Computed values

According to r2SCAN meta-GGA, an O atom (bonded to 3 Ga at 1.85 to 1.91 Å) in amorphous indium gallium oxide with an atomic In:Ga ratio of 1:1 (defect-free, quenched sample 2) (remark: such values missed their lab check; a learned potential made the glass) has a ¹⁷O C_Q of 5.94 MHz and an EFG asymmetry parameter η of 0.21.

At the HSE06//r2SCAN+rVV10 level, the reaction O(surface) + F2(g) → 2 F(surface) + 1/2 O2(g) on fluorinated wurtzite-type ZnO(0001) terminated by 5.6 bridge-bonded F per nm², following 1:2 O-to-F exchange of 0.9 O per nm² (1.08 nm² cell) (remark: not checked against measurements; a rebuilt layer, which a real surface needn't reach; the polar slab has an unscreened field) shows a cumulative average reaction energy up to this coverage, starting from zero of -4.90 eV.

At the r2SCAN+rVV10 level, Hf(OMe)4 adsorbed on amorphous Si3N4 with 4.3 NH2 and 4.3 NH per nm² (coverage 0.86 per nm², intact) (remark: one small patch, and a learned potential made the glass; the surface is metastable, as it has a lower form) shows a surface deformation energy of 1.48 eV, an adsorbate contribution to the deformation energy of 2.35 eV, an interaction energy of adsorbate and substrate frozen in their adsorbed geometries of -6.08 eV and an adsorption energy contribution from nonlocal vdW correlation of -0.74 eV.

At the rev-vdW-DF2 level, subsurface N interstitial in Ta(110) (1.6 N atoms/nm², most stable site 2.15 to 4.3 Å deep) shows a frozen-host frequency of the lowest-lying of the three vibrational modes of the nitrogen atom of 476 cm⁻¹, a median of the three nitrogen vibration frequencies in the rigid-lattice approximation of 490 cm⁻¹ and a N vibrational frequency (highest of three modes, frozen lattice) of 758 cm⁻¹.

According to RPBE//r2SCAN+rVV10, the reaction Zr* + 4 F* + 4 CH3OH(g) → Zr vacancy + Zr(OCH3)4(g) + 4 HF(g) at a top Zr atom (originally bonded to already come out onto the surface, 6.4 Å from its site, and has 6 F) on fluorinated (-111)-oriented slab of monoclinic ZrO₂ with 18.0 × 10¹⁴ fluorine atoms per cm² (in a rebuilt form of the surface, 1.33 nm² cell) (remark: r2SCAN+rVV10 missed its lab check on which materials etch; the surface has many rebuilt forms, and lower ones may exist; the surface is metastable, as it has a lower form) has an overall reaction energy, normalised to the number of atoms removed of 3.03 eV.

According to B2GP-PLYP-D3(BJ)//ωB97X-D3(BJ), the gas-phase dissociation As(iPr)Cl2 → AsCl2 + iPr (remark: not checked against measurements) has a bond dissociation energy at 0 K of 2.50 eV.

At the DFT (PBEsol) level, Co/Si(100)-p(2×2) (single adatom, clean surface with buckled dimers) (remark: the same calculation in r2SCAN+rVV10 missed its lab check on barriers; the adatom is metastable, as it's lower once it enters or rearranges the surface; it may sink or react before it hops; it lies within the top layers, so is no ordinary adatom; assumes that the spin changes freely along the path) shows a surface migration energy by the hopping mechanism, easiest direction of 1.215 eV.

At the ωB97M-V/SMD//B3LYP-D4 with no outer waters level, [HfCl₂(OH)₄]²⁻(aq) (octahedral, singlet) shows a Wiberg index for the hafnium–chlorine bond of 0.51, a min. Hf–O(hydroxo) Wiberg bond order (WBO) of 0.70 and a max Wiberg BO for Hf–hydroxo bonds of 0.75.

At the r2SCAN meta-GGA level, an interstitial Zn atom in a-SiC:H with 42% H (charge +2, mean over cells' lowest sites) (remark: this method missed its lab check; the glass is a bond-switching model; charge or spin leaves the guest in some cells) shows a d_min(Zn–X), X = any neighbouring atom of 1.66 Å.

According to r2SCAN meta-GGA, an In atom (bonded to 5 O; 3.83 Å from the defect) at an O vacancy holding one H (charge -1; as H on metal; the missing O was bonded to 1 In and 2 Zn; nearest metals Zn at 1.8 Å, Zn at 2.0 Å, In at 2.2 Å, In at 3.2 Å and Zn at 3.3 Å) in amorphous indium zinc oxide with an atomic In:Zn ratio of 1:2 (remark: not checked against measurements; a learned potential made the glass; it may ionize in a larger cell; metals trap two of the electrons, and in HSE06 such forms are almost never as stable as charge +1; without the cell's charged background, about 0.2 eV higher per unit of positive charge; with the core hole its sign may differ) has an initial-state contribution to the In 1s binding energy shift from the average over In atoms in the defect-free film of 0.13 eV and an initial-state ΔBE(In 1s) vs. the same atom without the defect of 0.10 eV.

According to a mean-field microkinetic model on RPBE//rev-vdW-DF2 (worse than guessing on published processes), the thermal ALD cycle MoF₆ → purge → SiHCl₃ → purge → H₂ → purge for MoSi₂ on Si-terminated MoSi₂(112) of the tetragonal phase (doses: 10 Pa for 2 s then 100 Pa for 10 s then 100 Pa for 10 s, with 5 s purges) (remark: this model missed its lab check; saturation is unsure, as dense layers rebuild the surface; no growth of MoSi2; that may be false, as this functional puts deposition too far uphill; not yet steady) has a net Mo atom uptake per ALD cycle at 100 °C of 0.00 atoms/nm², a net Si atom uptake per ALD cycle at 100 °C of 0.00 atoms/nm², a net Mo atom uptake per ALD cycle at 200 °C of 0.00 atoms/nm², a net Si atom uptake per ALD cycle at 200 °C of 0.00 atoms/nm², a net Mo atom uptake per ALD cycle at 300 °C of 0.00 atoms/nm² and a net Si atom uptake per ALD cycle at 300 °C of -0.021 atoms/nm².

According to r2SCAN-D4/SMD//B3LYP-D4, the aqueous oxidation of the Si-H bond of SiH(SiH3)2-H (a cluster model of silicon) by HOCl (3 further explicit waters, etchant at 1 mol/L, one-step oxidation) (remark: this method missed its lab check) has a Gibbs free energy of the reactant complex relative to the separated reactants at 25 °C of 30.1 kJ/mol, a Gibbs energy of the transition state relative to the separated reactants (Si-O forms, H-O forms, Si-H breaks, O-Cl breaks and 2 H transfers, 25 °C) of 85.7 kJ/mol and a Gibbs free energy change from the separated reactants to the product complex at 25 °C of -323.1 kJ/mol.

At the LAK on r2SCAN geometries level, an O atom (bonded to 3 Ga at 1.90 to 1.91 Å) in amorphous In-Ga-Zn-O (In:Ga:Zn = 2:3:1) (defect-free, quenched sample 1) (remark: such values missed their lab check; a learned potential made the glass) shows a ¹⁷O C_Q of 5.87 MHz.

At the r2SCAN+rVV10//rev-vdW-DF2 level, Nb(CO)₃ on Si-terminated NbSi₂(10-12) (remark: the same calculation in rev-vdW-DF2 missed its lab check) shows a formation energy (reference phases: Nb(s), CH₄(g), H₂O(g), H₂(g)) of 4.68 eV.

According to ωB97M-V//ωB97X-D3(BJ), the reactant complex (RC) for the abstraction AlH(CH₃)₂(g) + Cl(g) → AlH(CH₂)(CH₃)(g) + HCl(g) (doublet) (remark: not checked against measurements) has an enthalpy at 298 K with respect to the infinitely separated reactants of -191.1 kJ/mol.

According to ωB97M-V//ωB97X-D3(BJ), the reactant complex of the gas-phase protolysis Ru(dmpd)2 + HCOOH → Ru(HCOO)(dmpd) + Hdmpd (singlet; Hdmpd: 2,4-dimethyl-1,3-pentadiene, dmpd: 2,4-dimethylpentadienyl) (remark: not checked against measurements) has an enthalpy at 298 K with respect to the infinitely separated reactants of -35.0 kJ/mol.

According to CCSD(T)//PBE0-D3(BJ), the gas-phase reaction Sn(OEt)2 → SnH(OEt) + MeCHO (remark: not checked against measurements; the saddle lies below the separated products) has a one-step enthalpy of the transition state relative to the reactants at 298 K of 129.0 kJ/mol.

At the r2SCAN+rVV10 level, o-ZrO₂ (Pca2₁, polar) ((001) film at +1% biaxial strain) shows a crystal volume per cation-sublattice site of 34.37 Å^3, a mean polar displacement of the anions from their fluorite sites of 0.278 Å and a half the trace of the in-plane stress tensor (tensile positive) of 4.3 GPa.

According to r2SCAN+rVV10//rev-vdW-DF2, CH₃CH₂OH* dissociation to CH₃CHOH* + H* on Br/Mo(110) with 5.3 Br atoms/nm² (1.12 nm² cell) (remark: the same calculation in rev-vdW-DF2 missed its lab check on clean surfaces' barriers; the layer rearranges into a higher form than its reference, and a lower one may exist; the barrier may be too high, as the path starts above the reactants' lowest state) has a barrier height from the adsorbed reactant to the transition state of 0.97 eV and a reverse E_a relative to isolated adsorbed products of 0.92 eV.

According to ωB97M-V/SMD//B3LYP-D4, the second transition state in the aqueous cleavage of the Si-C bond of Si(OH)3-CH2CH2SiH3 (a cluster model of SiC or SiCO) by F⁻ (3 further explicit waters, etchant at 1 mol/L, associative path; at this point: Si-C breaks and H transfer) has a bond order (Wiberg) of the Si–C linkage to the departing fragment of 0.22, a q_IAO(central Si) of 1.91 e and an intrinsic atomic orbital (IAO) charge of the departing carbon of -0.76 e.

According to r2SCAN+rVV10//rev-vdW-DF2, the reaction CuO* → Cu* + O* on Cu(111) (remark: this method puts whole depositions too far uphill) has an energy of reaction with all species adsorbed separately of -0.08 eV.

At the harmonic transition-state theory on RPBE//rev-vdW-DF2 level, Ti(CH₃)₂* → Ti(CH₃)* + CH₃* on the Si-terminated TiSi(210) surface (b < c < a) shows a log10 k_fwd (s⁻¹) at 200 °C of 0.2, a log10 k_fwd (s⁻¹) at 300 °C of 2.3, a log10 k_fwd (s⁻¹) at 400 °C of 3.8 and a log10 of the reverse reaction rate per site in s⁻¹ at unit coverages and 300 °C of 11.1.

According to r2SCAN+rVV10, HfO₂ + 18.8 at.% Ce (cation basis), orthorhombic Pbca, antipolar (stress-free, one quasi-random Hf26Ce6O64 cell) (remark: not checked against measurements) has a relative energy with respect to the ferroelectric Pca2_1 phase of -6.2 meV per formula unit.

At the ωB97M-V//ωB97X-D3(BJ) level, gaseous GaMe(OH2) (name: aqua(methyl)gallium) shows a Ga 4s character of the orbital vacated on vertical ionization of 31 %, a C 2p character of the orbital vacated on vertical ionization of 31 %, a Ga 4p character of the orbital vacated on vertical ionization of 25 %, a C 2s character of the orbital vacated on vertical ionization of 4 %, a contribution from outside the free atoms' occupied shells to the orbital emptied by vertical ionisation of 5 % and a √⟨r²⟩ of the orbital emptied upon vertical ionization of 1.9 Å.

At the ωB97M-V//ωB97X-D3(BJ) level, the loss of H⁻ from SiHFBr₂ on gas-phase electron attachment to leave neutral SiFBr₂ (remark: not checked against measurements) shows a thermodynamic threshold energy at 0 K of 3.14 eV.

According to HSE06 hybrid DFT, a Rh substitutional on Ga (Rh_Ga) in zincblende gallium(III) arsenide has a nearest-neighbor Rh-As distance (charge state -2) of 2.37 Å and a magnitude of the Rh displacement from its lattice site for defect charge -2 of 0.22 Å.

According to LAK ΔSCF on r2SCAN geometries, a Zn atom (neighbours O at 1.93, 2.00, 2.00, 2.10 and 2.28 Å; nearest metal In at 3.02 Å) in amorphous In-Ga-Zn-O (In:Ga:Zn = 2:1:1) (defect-free, quenched sample 3) (remark: not checked against measurements; a learned potential made the glass) has a ΔBE(Zn 2p) relative to the Zn mean in the defect-free film of -0.23 eV.

At the PBEsol on r2SCAN+rVV10 geometries level, a TiN/Hf₀.₅Zr₀.₅O₂/TiN capacitor (polar Pca2_1 (001) film, (110) electrodes, short-circuited) (8 cation planes thick, ordered alloy, rock-salt TiN strained to fit the film, abrupt single-domain model, polarization counted from cubic fluorite) (remark: not checked against measurements) shows an E_⊥ in the film (normal to the film plane, negative if opposing P) of -5.8 MV/cm.

At the ωB97M-V//ωB97X-D3(BJ) level, gaseous SiH2Me (name: dihydrido(methyl)silicon) (remark: not checked against measurements) shows a vertical IP of 8.05 eV, an adiabatic ionization energy of 7.20 eV, a vertical electron affinity of 0.62 eV and an anion vertical electron detachment energy (VEDE) of 1.66 eV.

According to r2SCAN-D4//ωB97X-D3(BJ), gaseous TaMe3⁻ (doublet, anion of: trimethyltantalum) (remark: a ground state's spin is unsure) has an E_elec(S = 3/2) − E_elec(S = 1/2) of -0.03 eV.

According to PBEsol on HSE06 geometries, interstitial Co in wurtzite GaN (P63mc) (charge +2, spin 3/2, about C3v symmetry, nucleus: Co with 3 N at 2.04 Å and 6 Ga at 2.32 to 2.58 Å, part of the defect and with the most spin) (remark: not checked against measurements) has a ⁵⁹Co nuclear quadrupole coupling constant of 96.1 MHz.

At the dielectric-dependent r2SCAN hybrid on r2SCAN geometries level, B_C at the C core of the basal-plane 30° Shockley partial dislocation in SiC (silicon carbide) (P6₃mc) (4H polytype, Burgers vector 1/3⟨1-100⟩, line along ⟨11-20⟩, glide plane (0001), core structure: glide set, with its core atoms paired along the line, one defect per 12.3 Å of line) (remark: the same calculation in r2SCAN missed its lab check in Si) shows a defect–dislocation binding energy for q = -1, positive for attraction of 0.91 eV.